Calculated properties

formula	space group	method	average partial charge on radium by Bader partitioning [e]	average partial charge on indium by Bader partitioning [e]	average partial charge on ruthenium by Bader partitioning [e]	average partial charge on oxygen by Bader partitioning [e]
In1 O6 Ra2 Ru1	Fm-3m, #225	DFT (r2SCAN)	1.63	1.99	2.09	-1.22